Computed values

| Formula | Case | Functional | Remark | Result |
|---|---|---|---|---|
| interstitial H in amorphous Ga-Zn-O with an Ga/Zn atomic ratio of 1/1 | 16-site average, 2 Zn around the site | DFT-HSE06 | a learned potential made the glass; probably too shallow; leaves out levels buried in the valence band | occupied KS level of H measured from the conduction-band minimum, q = -1 -2.38 eV |
| gaseous ScH2(OH) | name: dihydrido(hydroxo)scandium | ωB97M-V//ωB97X-D3(BJ) | - | cation relaxation energy (E_rearranged − E_neutral geometry) -2.66 eV; energy of the relaxed anion relative to the anion at the neutral geometry -0.17 eV |